Calculations on S2 Sb1 [C2/m] (plane: (0 0 1), along: 0 1 0) with rev-vdW-DF2 yield an ideal shear strength of 0.4 GPa and a γ at τ_max of 9 %.